Calculated properties

amorphous oxide with a metal composition of In:Ga:Zn = 1:4:1, Ga atom (with a share of the trapped electrons; neighbours O at 1.86, 1.90 and 1.98 Å; nearest metal Ga at 2.37 Å; 1.72 Å from the defect) at an O vacancy holding one H (charge -1; as H on metal; the missing O was bonded to 3 Ga; nearest metals Ga at 1.7 Å, Ga at 1.7 Å, Ga at 1.7 Å, Ga at 3.5 Å and Ga at 3.7 Å); r²SCAN (remark: such values missed their lab check; a learned potential made the glass; metals trap two of the electrons, and in HSE06 such forms are almost never as stable as charge +1; the sign means little, as η is near 1); quadrupole interaction constant C_Q of the ⁷¹Ga nucleus -30.6 MHz; EFG asymmetry parameter η 0.90